DFT results

GaAlNAs (space group P3m1, No. 156) (+2.4% strain applied along the [11$\bar{2}$0] axis) was studied in GGA-PBEsol, where its density of states N(E) averaged over approximately E$_F$ ± 0.2 eV equals 0.092 states/eV per atom, its E$_{strained}$ − E$_{unstrained}$ equals 3.188 meV per atom and its tension-positive uniaxial stress equals 2.878 GPa.
Within revTPSS, TiWN (space group P3m1) (+1.5% uniaxial strain along [0001]) is found to have a density of states N(E) averaged over approximately E$_F$ ± 0.2 eV of 0.436 states/eV per atom and a Fermi velocity averaged over the Fermi surface of 5.250 10⁵ m/s.